Computed values

| Compound | System | Theory | Remark | Nearest-neighbor distance from the molecule's H to surface Hf [Å] | net Bader charge of the adsorbed molecule [e] |
|---|---|---|---|---|---|
| a-HfO2 (6.7 OH/nm²) | methylsilane adsorbed, A = 1.19 nm² per cell | r2SCAN+rVV10 | one patch of a glass that a learned potential made | 2.61 | 0.01 |